DFT results

half-Heusler ThPtSn / r²SCAN / electronic dielectric constant: 21.9 / vibrational part of the static dielectric constant: 2.49 / optical refractive index: 4.68 / birefringence δ: 0.000 / optical reflectivity at photon energies below E$_{g}$: 0.420 / electronic polarisability: 16.4 Å³ per formula unit
SrMgGe in Pnma, No. 62 / HSE06 with spin–orbit coupling / intrinsic charge-carrier density (n$_{i}$, 300 K): 1e+16 per cm³ / intrinsic charge-carrier density (n$_{i}$, 600 K): 1.2e+18 per cm³ / intrinsic charge-carrier density (n$_{i}$, 900 K): 9.1e+18 per cm³